MACE-MPA-0 (machine-learned potential) predicts that monoclinic NbZr2TiO8 in C2/m, No. 12 has a lowest optical phonon at the zone centre (negative if imaginary) of -94.30 cm⁻¹.

GGA-PBEsol gives RhCo in P-6m2 a lowest optical phonon at the zone centre (negative if imaginary) of 161.2 cm⁻¹.

PET-OMat-S (machine-learned potential) predicts that Hg6SSe4Te in P3m1 has a lowest optical phonon at the zone centre (negative if imaginary) of 15.42 cm⁻¹.

PBE+D3(BJ) predicts that tetragonal LiBiO2 in P4mm, No. 99 has a lowest optical phonon at the zone centre (negative if imaginary) of 217.8 cm⁻¹, a mean electronic relative permittivity of 6.620 and a long-wavelength refractive index (mean over directions) of 2.573.

SevenNet-l3i5 (machine-learned potential) gives orthorhombic Lu2CoZn4Pb4 in Pmm2, No. 25 a lowest optical phonon at the zone centre (negative if imaginary) of 27.13 cm⁻¹.

MACE-MPA-0 (machine-learned potential) gives trigonal MgCd3O4 in P3m1, No. 156 a lowest optical phonon at the zone centre (negative if imaginary) of 39.44 cm⁻¹.

GGA-PBE gives a sheet of CdCl2 (+1.6% biaxial strain in its plane) a lowest optical phonon at the zone centre (negative if imaginary) of 117.4 cm⁻¹.

GGA-PBEsol gives tetragonal LiBrF in I4/mmm, No. 139 a lowest optical phonon at the zone centre (negative if imaginary) of -226.6 cm⁻¹.

SevenNet-0 (machine-learned potential) predicts that cubic hafnium(IV) oxide in Fm-3m, No. 225 has a lowest optical phonon at the zone centre (negative if imaginary) of 209.7 cm⁻¹.

PET-OMAD-S (machine-learned potential) gives a sheet of AgP2BiSe6 a lowest optical phonon at the zone centre (negative if imaginary) of 27.91 cm⁻¹.

SevenNet-0+D3(BJ) (machine-learned potential) gives rhombohedral Lu4Ti3O12 in R-3, No. 148 a lowest optical phonon at the zone centre (negative if imaginary) of 26.13 cm⁻¹.

PET-OMat-S (machine-learned potential) gives cubic TiCo in Pm-3m, No. 221 (+1.5% biaxial strain in the (001) plane) a lowest optical phonon at the zone centre (negative if imaginary) of 210.0 cm⁻¹.

GGA-PBEsol predicts that double perovskite Ba2ScNbO6 has a lowest optical phonon at the zone centre (negative if imaginary) of 85.49 cm⁻¹, a mean electronic relative permittivity of 5.253, a long-wavelength refractive index (mean over directions) of 2.292 and a birefringence (extraordinary less ordinary index) of 0.000.

MACE-MPA-0 (machine-learned potential) gives monoclinic BaPbHf2O6 in Pm, No. 6 a lowest optical phonon at the zone centre (negative if imaginary) of -33.18 cm⁻¹.

GGA-PBEsol gives Li2PdO2 in Immm a lowest optical phonon at the zone centre (negative if imaginary) of 224.6 cm⁻¹ and a mean electronic relative permittivity of 5.475.

MACE-MPA-0 (machine-learned potential) predicts that tetragonal AlBa2NbO6 in P4/mmm, No. 123 has a lowest optical phonon at the zone centre (negative if imaginary) of 61.02 cm⁻¹.

SevenNet-0 (machine-learned potential) gives rhombohedral In6GaN7 in R3m, No. 160 a lowest optical phonon at the zone centre (negative if imaginary) of 39.65 cm⁻¹.

DFT-LDA gives AgSbCl4 in P3m1 a lowest optical phonon at the zone centre (negative if imaginary) of 29.43 cm⁻¹.

GFN1-xTB (tight binding) gives 1T-titanium(IV) selenide (at 3 GPa) (remark: doubtful: it relaxed to a cell whose proportions differ from the given one's by over 8%) a lowest optical phonon at the zone centre (negative if imaginary) of 132.4 cm⁻¹.

PET-OMat-S (machine-learned potential) predicts that tetragonal RbCuInN2 in P-4m2, No. 115 has a lowest optical phonon at the zone centre (negative if imaginary) of 39.39 cm⁻¹.

GGA-PBE predicts that a nanosheet of indium(II) sulfide has a lowest optical phonon at the zone centre (negative if imaginary) of 43.84 cm⁻¹.

r²SCAN+D4 gives hexagonal indium monophosphide in P63mc, No. 186 (at 10 GPa) a lowest optical phonon at the zone centre (negative if imaginary) of 36.15 cm⁻¹ and a mean electronic relative permittivity of 8.666. In experiments on InP (zincblende, F-43m) at ambient pressure, the electronic permittivity is 9.61 (from oscillator fit, infrared reflectance).

SevenNet-l3i5 (machine-learned potential) predicts that rhombohedral GeSb2O6 in R3, No. 146 has a lowest optical phonon at the zone centre (negative if imaginary) of 95.76 cm⁻¹.

MACE-MPA-0 (machine-learned potential) predicts that monoclinic V4Ni4GeSi3 in Pm, No. 6 has a lowest optical phonon at the zone centre (negative if imaginary) of 110.7 cm⁻¹.